Calculated properties

With RPBE on r2SCAN geometries, we obtain for Ir_Ru in a-Ru50Ta50 (mean over sites) (remark: the same calculation in r2SCAN missed its lab check; a learned potential made the glass; only 2 sites gave a value; sites were chosen for an easy hop of the host's atom) a relative activation energy for vacancy hopping vs Ru (barrier difference less binding) of 0.15 eV.
Calculations on Cu_Ru in a-Ru50Ta50 (mean over sites) with RPBE on r2SCAN geometries (remark: the same calculation in r2SCAN missed its lab check; a learned potential made the glass; only 2 sites gave a value; sites were chosen for an easy hop of the host's atom) yield a relative activation energy for vacancy hopping vs Ru (barrier difference less binding) of 0.03 eV.
Calculations on Al on Ru's site in amorphous Ru50Ti50 (mean over sites) with PBEsol on r2SCAN geometries (remark: the same calculation in r2SCAN missed its lab check; a learned potential made the glass; sites were chosen for an easy hop of the host's atom) yield a relative activation energy for vacancy hopping vs Ru (barrier difference less binding) of -0.16 eV.
With PBEsol on r2SCAN geometries, we obtain for Mo on Ru's site in amorphous Ru80P20 (mean over sites) (remark: the same calculation in r2SCAN missed its lab check; a learned potential made the glass; sites were chosen for an easy hop of the host's atom) a relative activation energy for vacancy hopping vs Ru (barrier difference less binding) of -0.44 eV.
With PBEsol on r2SCAN geometries, we obtain for Cu_Ru in a-Ru80P20 (mean over sites) (remark: the same calculation in r2SCAN missed its lab check; a learned potential made the glass; sites were chosen for an easy hop of the host's atom) a relative activation energy for vacancy hopping vs Ru (barrier difference less binding) of -0.60 eV.
Calculations on Mo_Ru in a-Ru50Zr50 (mean over sites) with PBEsol on r2SCAN geometries (remark: the same calculation in r2SCAN missed its lab check; a learned potential made the glass; some hops differ from the host atom's; sites were chosen for an easy hop of the host's atom) yield a relative activation energy for vacancy hopping vs Ru (barrier difference less binding) of 0.19 eV.
With PBEsol on r2SCAN geometries, we obtain for In_Ru in a-Ru50Ta50 (mean over sites) (remark: the same calculation in r2SCAN missed its lab check; a learned potential made the glass; only 1 site gave a value; sites were chosen for an easy hop of the host's atom) a relative activation energy for vacancy hopping vs Ru (barrier difference less binding) of -0.81 eV.
Calculations on Rh_Ru in a-Ru80P20 (mean over sites) with DFT-r2SCAN (remark: this method missed its lab check; a learned potential made the glass; sites were chosen for an easy hop of the host's atom) yield a relative activation energy for vacancy hopping vs Ru (barrier difference less binding) of -0.18 eV.
Calculations on Ag_Ru in a-Ru70Ta30 (mean over sites) with DFT-r2SCAN (remark: this method missed its lab check; a learned potential made the glass; only 2 sites gave a value; sites were chosen for an easy hop of the host's atom) yield a relative activation energy for vacancy hopping vs Ru (barrier difference less binding) of -0.67 eV.
Calculations on Ir on Ru's site in amorphous Ru50Ti50 (mean over sites) with RPBE on r2SCAN geometries (remark: the same calculation in r2SCAN missed its lab check; a learned potential made the glass; sites were chosen for an easy hop of the host's atom) yield a relative activation energy for vacancy hopping vs Ru (barrier difference less binding) of -0.15 eV.